First-principles data

titanium trialuminide in No. 139, He bound to the Al vacancy, Al vacancy plus He, lowest of the inequivalent sites, 4 Ti and 8 Al around it, vacancy formation energy included, He relative to He gas, removed Al relative to pure Al; r2SCAN (remark: not checked against measurements); dissolution energy neglecting zero-point vibrations: 3.48 eV; heat of solution with zero-point correction: 3.54 eV
ordered In₀.₅Al₀.₅P in No. 115, Si-on-P substitution; r2SCAN with HSE06 band edges (remark: such peaks were too low in GaN; this method missed its lab check on levels); free-to-bound emission peak (radiative electron capture, initial q = 0): 1.32 eV
V-doped SnO₂ (P42/mnm, 4.17% of Sn sites substituted, 1.1×10²¹ cm⁻³), without spin-orbit coupling, periodic arrangement of neutral dopant atoms, undoped bulk r2SCAN cell dimensions; HSE06 on r2SCAN geometries (remark: not checked against measurements); band-center energy of the second-lowest V d level in the majority-spin conduction band, referenced to the VBM: 5.28 eV; E_min − E_VBM of the second-lowest majority-spin V d level in the conduction band: 5.17 eV; maximum energy of the second-lowest majority-spin V d level within the conduction band above the VBM: 5.33 eV; occupation of the second-lowest resonant V d level in the conduction band, spin-majority channel: 0.0 %; V-projected weight of the second-lowest majority-spin V d level within the conduction band: 40 %
SiO₂ on (1-100) 4H-SiC, O vacancy (charge +2; 0.3 Å into the amorphous SiO2 from the interface; nearest its centre are Si at 2.0 Å, Si at 2.7 Å and O at 2.7 Å) in a stack; PBEsol on HSE06 geometries (remark: atoms' shifts narrowly missed their lab check; one small model of the interface); initial-state Si 2p core-level shift (CLS) in binding energy due to the defect for a single atom at 3.4 Å from its centre (higher in value of 2 inequivalent sites there): 1.08 eV; defect-induced Si 2p core-level binding energy shift (initial-state approximation, single atom at 3.6 Å from the defect centre, lower-valued of 2 groups there): 1.06 eV; initial-state Si 2p core-level shift (CLS) in binding energy due to the defect for a single atom at 3.6 Å from its centre (higher in value of 2 inequivalent sites there): 1.18 eV
aqueous cleavage of the Si-H bond of Si-H at a corner of a ten-atom cage cut from silicon and capped with H, as on a (111) face (a cluster model of silicon) by water (helped by NH3), 3 added explicit waters, c(etchant) = 1 mol/L, along the associative path; ωB97M-V/C-PCM//B3LYP-D4 (remark: this method missed its lab check); G_rel of the reactant complex (RC) at 25 °C, with the infinitely separated reactants set to zero: 39.8 kJ mol⁻¹; activation free energy ΔG‡ from the isolated reactants to TS1 at 25 °C (H transfer with formation of the Si-O bond): 89.1 kJ mol⁻¹; G_rel of the 1st intermediate (adduct, T = 25 °C, referenced to separated reactants): 71.1 kJ mol⁻¹; Gibbs free energy of TS2 (Si–H bond cleavage) relative to the separated reactants at 25 °C: 129.1 kJ mol⁻¹; ΔG of the second intermediate vs. separated reactants (bond broken, new group bound to the center, 25 °C): 105.6 kJ mol⁻¹; relative free energy of the product complex (PC) at 25 °C, with the sum of the isolated reactants set to zero: -14.4 kJ mol⁻¹
indium gallium oxide (amorphous, 3 In per 1 Ga), O atom (bonded to 3 In; 2.84 Å from the defect) at an O vacancy (charge 0; the missing O was bonded to 4 In; nearest metals In at 1.5 Å, In at 2.2 Å, In at 2.2 Å, In at 2.5 Å and In at 3.7 Å); r2SCAN (remark: not checked against measurements; a learned potential made the glass; with the core hole its sign may differ); O 1s binding energy shift in the initial-state approximation, relative to the O mean in the pristine film: -0.38 eV; defect-induced initial-state shift in the O 1s binding energy of the same atom: 0.03 eV
a-InGaZnO₄ (low density, 5.53 g/cc), O atom (neighbours Ga at 1.81 Å (which has 4 O), In at 2.09 Å (5 O), In at 2.15 Å (5 O), Zn at 2.37 Å (5 O)), quenched, defect-free, sample ID 8, 1 eV broadening applied, energy calibrant: measured ZnO peak; r2SCAN with a full core hole (remark: not checked against measurements; a learned potential made the glass); peak absorption cross section at the oxygen K edge (1st peak out of 2): 0.84 Mb; cross section at the 2nd of 2 maxima in the O K-edge NEXAFS: 1.01 Mb
dication [Ti(H₃SiO₄)(H₂O)₅]²⁺ in water, octahedral, doublet, ligand bound by 1 O, protonated at O ×3; ligand, in any protonation state: silicate; ωB97M-V/SMD//B3LYP-D4 with no outer waters; ε_HOMO: -9.116 eV; E_LUMO (possibly a diffuse state): 0.267 eV; implicit-solvent free energy of solvation: -979.8 kJ mol⁻¹; μ about the COM: 22.29 D
oxygen interstitial close to the amorphous HfO₂/amorphous In₂O₃ interface, 2.9 Å deep in a-In₂O₃ from interface 2, 1 Hf + 2 In bonded in charge state +1, 4 In bonded in charge state -2; HSE06 (remark: one site in one model; a metastable level; the glass itself may hold the carrier; not converged with the cell's size; its depth differs with its charge; this method missed its lab check; includes rebonding); 1D configuration coordinate offset ΔQ, charge states -1/-2: 22.9 amu^½ Å
the reaction AlH(CH3)2* → Al(CH3)2* + H* on Al-terminated RuAl(100) precovered with 11.2 CO per nm², 1.07 nm² cell; harmonic transition-state theory on r2SCAN+rVV10//rev-vdW-DF2 (remark: the same calculation in rev-vdW-DF2 missed its lab check on clean surfaces' barriers; the surface itself rearranges; the layer rearranges into a higher form than its reference, and a lower one may exist); base-10 logarithm of the reaction probability per incident gas molecule at 300 °C, if not blocked by the layer: -12.9
aqueous conversion of [Hf(C3H2O4)2(OH)(H2O)2]⁻ (pentagonal bipyramidal, singlet, ligand bound by 4 carboxyl O) to [Hf(C3H2O4)2(OH)(H2O)]⁻ (octahedral, singlet, ligand bound by 4 carboxyl O), balanced by liquid water; ligand, in any protonation state: malonate; r2SCAN-D4/SMD//B3LYP-D4 with no outer waters (remark: not checked against measurements); standard Gibbs free energy change at 25 °C: -0.6 kJ mol⁻¹
bare Ni(111) surface, ordered monolayer of the phosphonic acid C11H25O3P (R-PO(OH)2 → RPO3H* + ½ H2, R = undecyl), 3.85 × 10¹⁴ molecules/cm², 1 per cell; rev-vdW-DF2 (remark: this kind of calculation missed its lab check); monolayer thickness d between the uppermost atoms of the uncoated substrate and of the molecules, neglecting H: 12.3 Å
cubic scandium sesquioxide in No. 206, complex of a Mg-on-Sc substitution and a N-on-O substitution, charge 0, C1 symmetry, atom: the defect's Mg, with 5 O as neighbours; r2SCAN; largest principal self-force constant with all other atoms frozen: 12.4 eV/Å²; on-site IFC (intermediate axis, other atoms fixed): 10.1 eV/Å²; on-site force constant along the softest direction (all other atoms fixed): 7.97 eV/Å²
bare Si0.5Ge0.5(100), with buckled dimers (p(2×2)), N atom (in FN; bonded to F, and to Si and Ge of the surface) of reacted NF3 (split into FN (on Ge and Si), F (on Si) and F (on Ge)), coverage 0.82 per nm²; r2SCAN ΔSCF on r2SCAN+rVV10 geometries (remark: not checked against measurements; one random arrangement of the alloy; other products may be lower); initial-state contribution to the N 1s core-level shift relative to N bonded to 3 F in gas-phase NF₃: -6.07 eV
amorphous Si₃N₄ (F: 4.3 nm⁻², NH: 4.3 nm⁻²), C atom (bonded to 3 H and Ga; one of 3 alike) of intact adsorbed GaMe3, coverage = 0.86/nm2; r2SCAN ΔSCF on r2SCAN+rVV10 geometries (remark: its lab check passed, but had no case like this; one small patch, and a learned potential made the glass; the surface is metastable, as it has a lower form); BE(C 1s) relative to E_vac of the surface prior to adsorption (single-line experimental calibration): 287.92 eV
amorphous Al₂O₃ with 7.2 OH groups/nm², N atom (in C12H33HfN4; bonded to 2 C and Hf; one of 3 alike) of reacted Hf(NEtMe)4 (turned into C12H33HfN4 (with H from the slab, on O)), coverage = 0.45/nm2; HSE06 ΔSCF on r2SCAN+rVV10 geometries (remark: not checked against measurements; one small patch, and a learned potential made the glass; the surface is metastable, as it has a lower form; other products may be lower); nitrogen 1s core-level shift (CLS) from the N site with 2 C and one Hf as nearest neighbours in an isolated Hf(NEtMe)4 molecule: 0.10 eV
cubic Y2O3 in Ia-3, interstitial O, charge +2, C1 symmetry, local vibrational mode: the highest of 2; RPBE at r2SCAN's lattice (remark: its lab check passed, but had no case like this); harmonic frequency: 816 cm⁻¹
silicon (100) surface in the 2×1 reconstruction with one iodine atom at each end of every dimer, etch step F2(g) → F (on a further I) + F (on a further I), with none of the surface's bonds parted, and I-I formed (the first reaction of F2 near the Si-Si dimer bond of (*Si)2(*SiI)SiI), simulation cell of 1.18 nm²; HSE06-D3(BJ)//r2SCAN+rVV10 (remark: not checked against measurements; includes the strain of a crowded layer); product energy minus the sum of the isolated reactant energies: -1.14 eV
an O vacancy with added F near the interface of Al2O3 on In-terminated InP(001), 0.1 Å into the amorphous Al2O3 from interface 1, the upper cation-terminated (001) face of InP against Al2O3; TASK (remark: one site in one model; shallow levels aren't counted; includes a wider rearrangement of the stack); thermodynamically stable charge state for EF at the InP valence band maximum: 1 e; q (EF at InP CBM): 0.00 e
bare Cu(100), surface Cu atom (bonded to 8 Cu, and to O of the adsorbate; 0.1 Å above the adsorbate-free surface's top heavy atom; one of 4 alike) beside intact adsorbed O2, coverage 0.99 per nm²; r2SCAN+rVV10; shortest Cu–Cu bond: 2.47 Å; maximum Cu–Cu bond length: 2.65 Å; Cu–O bond length to the adsorbate: 1.94 Å
first-order saddle point in the aqueous H₃O⁺ acid hydrolysis of the Al-N bond of the AlCl₂(H₂O)-NH₂ cluster modelling AlN, 3 further explicit waters, etchant at 1 mol/L, hydrolysis; at this point: Al-N breaks and H transfer; B3LYP-D4/C-PCM; aluminum–nitrogen separation along the bond to the leaving group: 2.872 Å; imaginary frequency (absolute value): 191 cm⁻¹
YAl₃N₄ in No. 8, Nb-on-Y substitution, chemically ordered alloy; G₀W₀@r2SCAN + r2SCAN relaxation energies (remark: less sure for a partly filled d or f shell; the host's gap may be too narrow; not converged with the cell's size; not checked against measurements); E(1+/2+) - E_VBM: 2.70 eV
gaseous Fe(CO)4(PF3), name: tetracarbonyl(trifluorophosphine)iron; B2GP-PLYP-D3(BJ)//ωB97X-D3(BJ) (remark: not checked against measurements; the double hybrid and the other functionals disagree; spin-contaminated; the ion is at best metastable); electron affinity (adiabatic): -0.46 eV; anion vertical electron detachment energy (VEDE): 1.24 eV
Pd on Ni's site in amorphous Ni50Zr50, mean over sites; RPBE on r2SCAN geometries (remark: not checked against measurements; a learned potential made the glass; only 2 sites gave a value); ΔE_sub, reference: bulk Pd, bulk Ni: -0.32 eV